We ran r2SCAN+rVV10 on HfI4 adsorbed on a full inhibitor layer of pyridine (bound by pyridine → C5H4N* + ½ H2; 4.7 per nm²), less one molecule per cell, on bare Cu(111) (1.48 nm² cell) (remark: the inhibitors move aside, over an unknown barrier) and found that its shortest iodine–copper distance, from the molecule to the surface is 2.59 angstrom, its d_min(Hf_molecule–N_inhibitor) is 2.25 angstrom, its shortest hafnium–copper distance, from the molecule to the surface is 2.57 angstrom, its height of the precursor Hf atom above the topmost heavy atom of the undisturbed layer is -1.9 angstrom and its net QTAIM (Bader) charge of the adsorbed species is 0.06 e.